## cubic calcium phosphide Ca₄P in No. 221
r²SCAN+rVV10 results
permittivity at 633 nm (ε1): 0.05
permittivity at 633 nm (ε2): 5.6

## tetragonal palladium tin antimonide Pd₁₅Sn₄Sb in No. 123
DFT (r2SCAN) results
permittivity at 633 nm (ε1): -10
permittivity at 633 nm (ε2): 35

## rhombohedral Y₈Ge₃AsTe₄ in No. 166
r²SCAN+rVV10 results
permittivity at 633 nm (ε1): 7.7
permittivity at 633 nm (ε2): 11

## tetragonal intermetallic Li₄Hg₃Bi in No. 139
DFT (r2SCAN) results
permittivity at 633 nm (ε1): -20
permittivity at 633 nm (ε2): 24